Q: What does r2SCAN + transition-state theory give for molecular N₂ trapped interstitially in an amorphous In/Ga/Zn oxide, In:Ga:Zn = 1:2:1 (mean across sites adjacent to voids) (remark: a learned potential made the glass; not checked against measurements; a lower hop is often missed; one hop doesn't show how mobile it is)?
A: The log10 rate of the lowest-barrier N₂ diffusion hop, in s⁻¹, charge state 0, T = 100 °C is -15.3, the log10 rate of the lowest-barrier N₂ diffusion hop, in s⁻¹, charge state 0, T = 250 °C is -7.4 and the log10 rate of the lowest-barrier N₂ diffusion hop, in s⁻¹, charge state 0, T = 400 °C is -3.0.

Q: What does HISS + transition-state theory with r2SCAN prefactors give for Cl on O's site in amorphous In-Ga-Zn oxide (In:Ga:Zn = 1:1:4) (mean over sites) (remark: a learned potential made the glass; not checked against measurements; a lower hop is often missed; one hop doesn't show how mobile it is)?
A: The log10(rate/s⁻¹) of the lowest-barrier Cl hop to a new site, q = +1, T = 100 °C is -5.6, the log10(rate/s⁻¹) of the lowest-barrier Cl hop to a new site, q = +1, T = 250 °C is -0.3 and the log10(rate/s⁻¹) of the lowest-barrier Cl hop to a new site, q = +1, T = 400 °C is 2.6.